Crystal	Symmetry	System	Method	Remark	Result
CoSi2	Fm-3m	antimony at an interstitial site	DFT (r2SCAN)	-	relaxation volume V_rel calculated with a supercell of 192 lattice sites 21.7 Å3; d_min(defect–Co) 2.57 Å; QTAIM charge of the Sb defect atom 0.42 e
bixbyite In2O3	Ia-3	interstitial O next to interstitial O, in its lowest form at each charge	DFT (r2SCAN)	not checked against measurements	relaxation volume ΔV_rel of the 0 charge state 16.2 Å3; biaxial strain coefficient of the defect formation energy ((001) plane, tensile positive), lowest value over all orientations, charge state 0 -190 meV/%; maximum dE_f/dε over defect orientations for biaxial tensile strain in the (001) plane, charge state 0 -155 meV/%; strain derivative of the defect formation energy for uniaxial stress along [110] (tensile strain positive), charge state 0, minimum over defect orientations -115 meV/%; rate of change of the formation energy with uniaxial-stress tensile strain along [110], q = 0, highest value over orientations -14 meV/%
InSb	F-43m	Al_In at the (111) intrinsic stacking fault, defect charge of 0	r2SCAN (VASP)	-	relaxation volume far from the fault -13.8 Å3
HfO2	Pca2_1	complex of titanium incorporated on the hafnium sublattice and fluorine incorporated on the oxygen sublattice, lowest-energy configuration for each charge state	DFT (r2SCAN)	not checked against measurements	V_rel (q = -1, EF = VBM) 2.3 Å3; Ω_rel for q = -1 with EF at the conduction-band minimum 0.5 Å3
cubic GaAs	-	complex of a vacancy on the gallium sublattice and silicon incorporated on the gallium sublattice, lowest-energy structure on the migration pathway	DFT (r2SCAN)	this method missed its lab check	V_rel (q = -2, EF = VBM) -18.2 Å3; Ω_rel for q = -2 with EF at the conduction-band minimum -53.7 Å3
Al5W	P6_322	vacancy on the aluminum sublattice, site symmetry 3.2, mult. 2, lowest found of this type	DFT (r2SCAN)	-	relaxation volume V_rel calculated with a supercell of 216 lattice sites -3.1 Å3
β-Ga2O3	C2/m	complex of titanium incorporated on the gallium sublattice and nitrogen incorporated on the oxygen sublattice, lowest-energy configuration for each charge state	DD-r2SCAN	the pair may not be bound; not checked against measurements	V_rel (q = +1, EF = VBM) 3.7 Å3; Ω_rel for q = +1 with EF at the conduction-band minimum 10.9 Å3
bixbyite Y2O3	-	nickel incorporated on the yttrium sublattice, lowest-energy configuration for each charge state	DD-r2SCAN	not checked against measurements	V_rel (q = -1, EF = VBM) -7.2 Å3; Ω_rel for q = -1 with EF at the conduction-band minimum -11.9 Å3
Pt	Fm-3m	silver at a substitutional site	RPBE	the same calculation in PBEsol missed its lab check	Ω_rel 1.6 Å3; slope of the defect formation energy versus biaxial strain in the (111) plane (tensile positive) -17 meV/%; strain derivative of the defect formation energy under uniaxial tension along [100] -4 meV/%
diamond cubic Si	Fd-3m	complex of fluorine at an interstitial site and carbon at a substitutional site, lowest-energy configuration for each charge state	DD-r2SCAN	-	V_rel (q = -1, EF = VBM) -17.9 Å3; Ω_rel for q = -1 with EF at the conduction-band minimum -15.2 Å3; min. slope of formation energy vs. (001) biaxial tensile strain across orientational variants of the defect, q = -1, EF = VBM 139 meV/%; largest (most positive) strain derivative of the formation energy among defect orientations, (001) biaxial tension, charge state -1, Fermi level at the valence band maximum 141 meV/%; minimum ∂E_form/∂ε over orientations, uniaxial tension along [110] with lateral relaxation, charge state -1, Fermi level at Ev 59 meV/%; max ∂E_form/∂ε for [110] uniaxial stress, tension positive, maximum taken over orientations, charge state q = -1, εF = VBM 73 meV/%
InGaZnO4	P2/m	complex of tin incorporated on the indium sublattice and lithium incorporated on the zinc sublattice, no cation disorder, lowest-energy defect geometry at each charge	DD-r2SCAN	the pair may not be bound; not checked against measurements	V_rel (q = +1, EF = VBM) -0.7 Å3; Ω_rel for q = +1 with EF at the conduction-band minimum 3.0 Å3
hafnon (HfSiO4)	-	complex of hydrogen at an interstitial site and fluorine incorporated on the oxygen sublattice, lowest-energy configuration for each charge state	hybrid DFT (HSE06)	the pair may not be bound; not checked against measurements	V_rel (q = +2, EF = VBM) 3.7 Å3; Ω_rel for q = +2 with EF at the conduction-band minimum 11.6 Å3; biaxial strain coefficient of the formation energy ((001) plane, tensile strain positive) in charge state +2, Fermi energy at the valence-band maximum -56 meV/%; minimum ∂E_form/∂ε over orientations, uniaxial tension along [100] with lateral relaxation, charge state +2, Fermi level at Ev -28 meV/%; max ∂E_form/∂ε for [100] uniaxial stress, tension positive, maximum taken over orientations, charge state q = +2, εF = VBM -26 meV/%